Simulation summary

According to PBEsol (partly with r²SCAN force constants) + T-matrix and Boltzmann transport, manganese on a lattice site in Si (neutral, 3 unpaired electrons, 1e20 defects/cm³) (remark: the same calculation in r2SCAN missed its lab check; leaves out scattering by the defect's spin or reorientation; rough, as its electronic state depends on the k-points; rough, as an atom is too loosely held to be harmonic) has a mean defect scattering rate of 1 THz phonons of 790 ns⁻¹, a mean defect scattering rate of 1.5 THz phonons of 100 ns⁻¹, a mean defect scattering rate of 2 THz phonons of 55 ns⁻¹, a mean defect scattering rate of 3 THz phonons of 190 ns⁻¹, a mean defect scattering rate of 4 THz phonons of 120 ns⁻¹ and a mean defect scattering rate of 6 THz phonons of 120 ns⁻¹.